Calculated properties

formula	case	method	remark	distance from the Mn atom to its nearest neighbour, Sb (charge -1) [Å]	displacement of the Mn atom from the lattice site (charge -1) [Å]
zinc-blende InSb	manganese substitutional on indium (MnIn)	DD-RSH-CAM	this charge state isn't settled	2.76	0.09